Task: estimate the PBE0-D3(BJ) on r2SCAN+rVV10 geometries result for the reaction Si-Si + HCl → Si-Cl + H-Si of one molecule with one Si-Si bond in SiOₓ glass (x = 1.75, simulated as Si40O70) (at one 2.3 Å bond picked for a low product, with the attacked Si bonded to 3 O and 1 Si, and the leaving Si to 3 O and 1 Si at angles of 110°, 110° and 111° to the bond) (remark: the same calculation in r2SCAN+rVV10 missed its lab check on reaction energies; the glass is a bond-switching model).
Answer: reaction energy relative to the gas-phase molecule and the pristine glass (negative = exothermic) -0.87 eV

Task: estimate the RPBE at r2SCAN's lattice result for magnesium substituting for indium complexed with nitrogen substituting for oxygen (Mg_In–N_O) in bixbyite In2O3 in Ia-3 (charge +1, C1 symmetry).
Answer: length of the defect's N-O bond 1.387 Å and mean Mg–O distance (defect Mg to 2 O neighbours) 2.022 Å

Q: What does r²SCAN give for a Zn atom (bonded to 5 O; 3.00 Å from the defect) at an O vacancy (charge +2; the missing O was bonded to 2 In and 1 Zn; nearest metals Zn at 2.3 Å, In at 2.3 Å, In at 2.5 Å, Zn at 3.0 Å and Zn at 3.1 Å) in amorphous In-Zn oxide (In:Zn = 5:1) (remark: not checked against measurements; a learned potential made the glass; without the cell's charged background, about 0.2 eV higher per unit of positive charge; with the core hole its sign may differ)?
A: The initial-state Zn 1s core-level shift (CLS) from the mean Zn binding energy in the defect-free film is -0.13 eV and the defect-induced initial-state shift in the Zn 1s binding energy of the same atom is 0.06 eV.

Q: What does transition-state theory on rev-vdW-DF2 with r2SCAN+rVV10's prefactor give for a single Mn adatom on clean NiSi(010) (Pnma setting with b as the shortest axis) (remark: the same calculation in r2SCAN+rVV10 missed its lab check on barriers; the thin slab distorts; the surface is metastable, as it has a lower form)?
A: The adatom hop rate per path along the easy diffusion direction at 25 °C is 0.0016 s⁻¹, the adatom hop rate per path along the easy diffusion direction at 100 °C is 2.0 s⁻¹, the adatom hop rate per path along the easy diffusion direction at 250 °C is 6700 s⁻¹ and the adatom hop rate per path along the easy diffusion direction at 400 °C is 610000 s⁻¹.

Q: What does HSE06 on r2SCAN geometries give for an O atom (bonded to 3 Ga; 2.78 Å from the defect) at an O vacancy holding one H (charge -1; as H on metal; the missing O was bonded to 1 In and 2 Ga; nearest metals Ga at 1.7 Å, In at 1.9 Å, Ga at 2.1 Å, Ga at 3.1 Å and Ga at 3.6 Å) in a-In-Ga-O (cation ratio In:Ga = 1:5) (remark: such values missed their lab check; a learned potential made the glass; metals trap two of the electrons, and in HSE06 such forms are almost never as stable as charge +1)?
A: The ¹⁷O quadrupolar coupling constant C_Q is 4.62 MHz.

Q: What does GGA-PBEsol give for a periodically ordered alloy containing 1 Pd_Mo per 16 Mo lattice sites in Mo in Im-3m (neutral Mo15Pd cell of symmetry Pm-3m, in tension along [100], other stresses relaxed)?
A: The tensile Cauchy stress σ at a strain of 12.5% is 21.6 GPa and the tensile Cauchy stress σ at a strain of 15% is 19.9 GPa.

Q: What does transition-state theory on RPBE with r2SCAN+rVV10's prefactor give for a single Co adatom on Ta(110) with Zn in a quarter of its top layer (remark: not checked against measurements; functionals disagree on its spin; the added element's arrangement is assumed)?
A: The adatom hop rate per path along the easy diffusion direction at 25 °C is 0.0068 s⁻¹, the adatom hop rate per path along the easy diffusion direction at 100 °C is 6.7 s⁻¹, the adatom hop rate per path along the easy diffusion direction at 250 °C is 18000 s⁻¹ and the adatom hop rate per path along the easy diffusion direction at 400 °C is 1.4e+06 s⁻¹.

Task: estimate the r²SCAN result for Mg-Hf co-doped wurtzite Al0.75Sc0.25N with 8.33% Mg and 8.33% Hf on the cation sites (stress-free, one quasi-random Al28Sc12Hf4Mg4N48 cell, uniform polarization reversal through the layered hexagonal structure) (remark: the same calculation in r2SCAN+rVV10 missed its lab check; real films switch at far lower fields).
Answer: intrinsic switching field from the maximum slope of the energy path, forward 10.1 MV/cm and ideal coercive field from the steepest point of the switching energy profile, backward 9.0 MV/cm

Task: estimate the GGA-PBEsol result for the band of the C-C stretch of CH bonded to two C and Hf (mixed with the bend of CH bonded to two C and Hf; the 2nd highest in wavenumber of 3 such; 5 modes per cell) at the reacting site after the step Si-H* + Hf(MeCp)2Me(OMe) → Si-Hf(MeCp)2(OMe)* + CH4 on H-terminated Si(100)-(2×1) (one H per dimer atom) (1.2 nm² cell) (remark: not checked against measurements; the product may have lower forms).
Answer: IR intensity per cell with the field normal to the surface 3.9 km/mol

Task: estimate the PBEsol on HSE06 geometries result for magnesium substituting for aluminum complexed with an interstitial hydrogen atom (Mg_Al–H_i) in AlN (charge -1, spin 1/2, about Cs symmetry, nucleus: N with 3 Al at 1.84 to 1.87 Å, 1 Mg at 2.04 Å and 1 H at 2.07 Å, 2.07 Å from the atom with the most spin, mean of 2 alike) (remark: this charge is never the stable one).
Answer: ¹⁴N isotropic hyperfine coupling constant 17.0 MHz, dipolar hyperfine coupling T of ¹⁴N (A∥ = A_iso + 2T) 4.76 MHz, quadrupolar coupling constant CQ for nitrogen-14 -0.65 MHz and local spin population from Voronoi analysis 0.092 electrons

Q: What does r2SCAN+rVV10 give for Ga-substituted BaZrO3 perovskite (2 Ga replacing Zr, 1 O vacancy, 8-f.u. cell) (lowest arrangement found, stress-free, space group Amm2) (remark: not checked against measurements; its symmetry isn't settled)?
A: The effective coordination number of Zr is 5.9, the largest zirconium shift from the ideal position is 0.02 Å, the average Ga–ligand bond length is 1.967 Å, the shortest bond distance involving gallium is 1.874 Å, the effective coordination number of Ga is 4.9 and the largest gallium shift from the ideal position is 0.22 Å.

Q: What does DFT-LDA give for perovskite BaTiO3 with 2 Gd substituting for Ba and 1 Ba vacancy per 8 formula units (lowest arrangement found, stress-free, space group P4mm, pseudocubic axes a ≤ b ≤ c, single domain at 0 K and fixed strain) (remark: the same calculation in r2SCAN+rVV10 missed its lab check; functionals give different forms of the perovskite cell; the cell is polar, so this may be a frozen ferroelectric's response)?
A: The mean static relative permittivity is 49.6, the static dielectric constant along a is 64.2, the b-axis static dielectric constant is 64.2 and the εc(0) is 20.4.

Q: What does r²SCAN give for an interstitial copper atom (Cu_i) in α-Ga2O3 (charge +1) (remark: rough, as an atom is too loosely held to be harmonic)?
A: The force constant k of the Cu–O stretch (6 nearest O atoms) is 3.1 eV/Å² and the force constant k of the Cu–Ga stretch (2 nearest Ga atoms) is 8.2 eV/Å².

Task: estimate the r²SCAN result for Ni3Si in Pm-3m (L12 structure, in shear on (111) along [11-2], other stresses relaxed) (remark: past the first instability in r2SCAN).
Answer: ΔV/V0 at shear strain γ = 7% 0.2 %, ΔV/V0 at shear strain γ = 10.5% 0.4 %, ΔV/V0 at shear strain γ = 14% 0.6 %, ΔV/V0 at shear strain γ = 14.9% 0.7 %, ΔV/V0 at shear strain γ = 15.8% 0.7 % and ΔV/V0 at shear strain γ = 17.5% 0.8 %

Task: estimate the r2SCAN+rVV10 result for a 5-atom Fe cluster on bare TaC(100) (lowest heaped or upright form) (remark: its magnetic state differs between methods).
Answer: r_min(Fe-Fe) within the cluster 2.41 Å, min. distance to a surface carbon atom 1.94 Å, Q_Bader of the cluster 0.57 e, μ_spin(cluster), Hirshfeld 15.4 Bohr magnetons and binding energy of the cluster to the surface, relative to the free cluster in the same frozen geometry (positive if bound) 9.37 eV

Q: What does r2SCAN molecular dynamics give for one impact of a neutral 5 eV H atom on amorphous SiO2 with 4.1 Si-CH3 per nm² (incident along the normal, aimed at a point 0.1 Å from the highest Si atom, on a line that passes 1.28 Å from H 1.7 Å above the top and 1.40 Å from C 0.8 Å above the top, slab at 0 K, depths below the host's highest atom, negative above it) (remark: one trajectory, not a mean; a learned potential made the glass)?
A: The projectile depth position (t = 0.3 fs) is -4.23 Å, the projectile depth position (t = 2.3 fs) is -3.60 Å, the projectile depth position (t = 4.4 fs) is -2.98 Å, the projectile depth position (t = 6.4 fs) is -2.35 Å, the projectile depth position (t = 8.5 fs) is -1.74 Å and the projectile depth position (t = 10.7 fs) is -1.14 Å.

Task: estimate the LAK + Landauer transport result for Si substituting for Cu at the Σ5 (310)[001] symmetric tilt grain boundary in θ-CuAl2 (1.1 solute atoms per nm²) (remark: the same calculation in r2SCAN missed its lab check on pure metals' clean boundaries; may include another fault beside the boundary; the solute hardly binds there; the solute's site lies off the boundary plane; may not be converged).
Answer: solute-induced increase in specific grain boundary resistance 0.067 fΩ m², area-specific resistance 0.591 fΩ m², mean electron reflection probability 35.0 % and conductance per area from the Landauer formula 0.5917 ×10¹⁵ S/m²

Q: What does r²SCAN give for titanium substituting for hafnium complexed with an interstitial hydrogen atom (Ti_Hf–H_i) in HfSiO4 in I41/amd (in its lowest form at each charge) (remark: not checked against measurements)?
A: The relaxation volume of the defect with charge 0 is 0.4 Å³.

Q: What does HSE06-D3(BJ)//r2SCAN+rVV10 give for the reaction Fe* + en(g) → Fe(en)* (en = ethylenediamine) at a top Fe atom (originally bonded to 5 Cl) on (10-14)-oriented FeCl2 surface (1.50 nm² cell) (remark: not checked against measurements)?
A: The reaction energy of the ligand's uptake is -1.77 eV.

Q: What does HISS give for an O vacancy near the interface of HfO2/SiO2 on Si(001) (0.1 Å into the amorphous SiO2 from interface 3, the second interface of SiO2 with HfO2, at a site bonded to 3 Hf) (remark: one site in one model; the same calculation in HSE06 missed its lab check)?
A: The thermodynamic charge-state transition energy (+1/0) from the top of the silicon valence band is 0.54 eV.

Task: estimate the HSE06 on r2SCAN geometries result for a Ga atom (bonded to 4 O; to 5 O without the defect; 2.47 Å from the defect) at an O vacancy with one H 2.6 Å away (charge -1; as H on metal; the missing O was bonded to 1 Ga and 2 Zn; the metals nearest to the vacant site are Zn at 1.4 Å, Zn at 1.5 Å, Zn at 1.8 Å, Ga at 2.5 Å and Zn at 2.9 Å) in a-Ga-Zn-O (cation ratio Ga:Zn = 1:5) (remark: such values missed their lab check; a learned potential made the glass; it may ionize in a larger cell; metals trap two of the electrons, and in HSE06 such forms are almost never as stable as charge +1).
Answer: gallium-71 quadrupolar coupling C_Q 17.1 MHz

Task: estimate the PBEsol on HSE06 geometries result for interstitial H (charge +1; 8.2 Å into the Si0.75Ge0.25 from the interface; nearest its centre are H at 0.0 Å, Si at 1.6 Å and Si at 1.6 Å) in a stack of pseudomorphic silicon on Si0.75Ge0.25(001) (remark: atoms' shifts narrowly missed their lab check; one small model of the interface).
Answer: defect-induced initial-state Ge 2p core-level shift for one atom 4.0 Å from the defect center 0.26 eV, defect-induced initial-state Si 2p core-level shift for one atom 4.1 Å from the defect center 0.25 eV and defect-induced initial-state Ge 2p core-level shift for one atom 4.1 Å from the defect center 0.25 eV

Q: What does r²SCAN give for a periodically ordered alloy containing 1 Mo_W per 16 W lattice sites in W in Im-3m (neutral W15Mo cell of symmetry Pm-3m) (remark: good to about 1 Å³)?
A: The volume change per Mo atom relative to the pure host is -0.3 Å³.

Q: What does CCSD(T)//ωB97X-D3(BJ) give for the gas-phase dissociation MoCp(OMe) → MoCp + OCH3 (remark: not checked against measurements)?
A: The bond dissociation energy D_0 is 5.09 eV.